r2SCAN+U predicts that Cu3CdFe4O12 in Im-3 has a V_zz at the Cu nucleus of -13.0 ×10²¹ V/m², a Cu-site field-gradient asymmetry parameter of 0.19, an abs(C_Q) for Cu of 69.1 MHz, a highest Cu NQR frequency of 34.7 MHz, a V_zz at the Cd nucleus of -1.19 ×10²¹ V/m² and a Cd-site field-gradient asymmetry parameter of 0.00. r2SCAN predicts that LaPt5Ge2 in Immm has an abs(C_Q) for Ge of 46.7 MHz and a highest Ge NQR frequency of 7.77 MHz. r2SCAN shifted to the HSE06 gap gives Ca₃Nb₄O₁₂F₂ in R-3m, #166 a refractive index extrapolated to infinite wavelength of 2.08, an electronic part of the relative permittivity (ε_el) of 4.32, a real refractive index (589 nm) of 2.15, a static electronic birefringence of 0.071, a birefringence value (Δn) at λ = 589 nm of 0.084 and an Abbe number of 22. r2SCAN predicts that Mg₄CoZn in I4/mcm, #140 has a Co 3d electron count per atom (filled states) of 8.2, a barycentre of the filled part of the Co 3d band referenced to the Fermi energy of -1.86 eV, a Zn 3d electron count per atom (filled states) of 10 and a barycentre of the filled part of the Zn 3d band referenced to the Fermi energy of -7.57 eV. HSE06 predicts that Nd₇O₅(SeO₃)₄Cl₃ in P-1, #2 (remark: 4f levels left out) has a calculated energy band gap of 5.40 eV. r2SCAN+rVV10 gives CaSnSb₂ in I4/mcm, #140 an enthalpy of formation of -0.53 eV per atom. HSE06 gives Re₄Xe₃O₁₀F₁₄ in P-1, #2 a calculated energy band gap of 3.24 eV. r2SCAN gives Ti3FeNi2 in Cmmm an enthalpy of formation of -0.30 eV per atom. r2SCAN predicts that Y3Mg3AgZn2 in P-62m has an interband ε_2 at 3 eV of 7.8 and an interband ε_2 at 5 eV of 5.9. r2SCAN gives MgPdSi in P2₁/c, #14 a Pd 4d electron count per atom (filled states) of 9.4, a barycentre of the filled part of the Pd 4d band referenced to the Fermi energy of -4.10 eV, a Si 3p electron count per atom (filled states) of 3.4 and a barycentre of the filled part of the Si 3p band referenced to the Fermi energy of -3.97 eV. r2SCAN predicts that Cu₁₂Zn₅Ga₂ in C2/m, #12 has a Cu 3d partial density of states at the Fermi level per eV per Cu atom of 0.085, a Zn 3d partial density of states at the Fermi level per eV per Zn atom of 0.006, a Ga 4s partial density of states at the Fermi level per eV per Ga atom of 0.082 and a Ga 4p partial density of states at the Fermi level per eV per Ga atom of 0.39. r2SCAN predicts that Ti₄Pd₃Cu₂ in C2/m, #12 has a density of electronic states at ε_F of 0.65 per eV per atom. r2SCAN predicts that Zr4Mo2Sn3C3 in C2/c has a mean atoms-in-molecules (AIM) charge on Zr of 1.61 e, a mean atoms-in-molecules (AIM) charge on Mo of 0.77 e, a mean atoms-in-molecules (AIM) charge on Sn of -0.77 e and a mean atoms-in-molecules (AIM) charge on C of -1.89 e. r2SCAN shifted to the HSE06 gap gives SrAg₂GeSe₂S₂ in C2, #5 a b-axis refractive index at 589 nm of 2.59, a refractive index at 589 nm in a direction 21° from the a axis of 2.80 and a refractive index at 589 nm at 23° to the c axis of 2.86. r2SCAN gives Sr₃Al₄ in Immm, #71 a plasma energy of 2.64 eV, an rms electron group velocity at E_F of 3.90 ×10⁵ m/s, a ρ_0λ product of 28.8 ×10⁻¹⁶ Ω m², a lowest plasma frequency ω_p of 1.99 eV, a maximum plasma energy ħω_p of 2.98 eV and an electrical resistivity times electron mean free path (ρ·λ) for transport along the best axis of 23.9 ×10⁻¹⁶ Ω m². r2SCAN predicts that Sc₂CoNi in Fm-3m, #225 has an unscreened Drude ħω_p of 4.90 eV, a lowest volume plasmon energy E_p of 13.56 eV, a Q_LSP (−ε′/ε″) at 633 nm of 0.04, a fraction of incident sunlight absorbed by an opaque specimen of 48 %, a visible light transmission (VLT) through a 10 nm film of 35 % and an average interband dielectric loss factor ε″ over the 800–2500 nm band of 15.